Calculated properties

N₄SnY₂Zn [I-42m]; PBEsol; hole mass (harmonic mean over directions) 1.815 m_e
tetragonal CHN [I4mm], at p = 0.5 GPa; HSE06+BSE; binding energy of the lowest direct exciton 4.438 eV; energy of the lowest bright exciton 5.163 eV; refractive index at 589 nm with excitons 1.633
Ba3SrSn2O6 [P-3m1]; r2SCAN; formation energy -2.47 eV per atom
HgS₂Te₃Zn₄ [R3m], (0001) plane strained biaxially by -0.5%; BEEF-vdW; volume 27.4 Å³ per atom
Hg₂Mg₂Sr [I4/mmm]; PET-OMat-S (machine-learned potential); lowest optical phonon at the zone centre (negative if imaginary) 47.90 cm⁻¹
HfO₄Ti [Cmmm]; HSE06; density 7.094 g/cm³; mean distance to the nearest neighbour 1.979 Å; lattice constant a 6.602 Å; lattice constant b 6.665 Å; lattice constant c 3.089 Å; mean distance from the Ti site to its 6 nearest neighbours 1.974 Å; vs measured: HfO4Ti (Pbcn): density = 7.21 g/cm³
O₆RuTi₂ [P312], (0001) plane strained biaxially by +0.75%; r2SCAN; density of states within about 0.2 eV of the Fermi level 0.304 states/eV per atom; spin polarisation near the Fermi level -99.90 %; largest spin moment on one atom 1.375 μB; energy relative to the unstrained cell 1.211 meV/atom; mean in-plane stress, positive in tension 2.734 GPa
Hf₂S₇SeZr₂ [P3m1], -1% [0001] uniaxial strain; r2SCAN+D3(BJ); hole mass (harmonic mean over directions) 0.337 m_e; energy relative to the unstrained cell 0.342 meV/atom; uniaxial stress, positive in tension -0.406 GPa
La₂LuO₉Sc₃ [P3m1]; HSEsol; calculated band gap 4.89 eV
AuPRu [F-43m]; RPA@r2SCAN; formation energy 0.15 eV per atom
BiInPd₄Sb₂ [Cm], ordered Cm structure; PBEsol; volume 20.4 Å³ per atom
CdGeO₃ [R-3c], at p = 5 GPa; PBEsol (remark: without LO-TO splitting); highest zone-center phonon 754 cm⁻¹
MoVTe4 [P-3m1], -2% biaxial strain in the (0001) plane; SCAN+rVV10; largest spin moment on one atom 1.223 μB
Er₂SbSe [R-3m]; HSE06; calculated band gap 0.00 eV
CaF₆Ge [P-31c]; SCAN; electron effective mass 0.68 electron masses
Ba₂CuO₃ [Immm], (001) plane strained biaxially by -0.8%; r2SCAN; density of states within about 0.2 eV of the Fermi level 0.116 states/eV per atom; energy relative to the unstrained cell 1.303 meV/atom; mean in-plane stress, positive in tension -1.301 GPa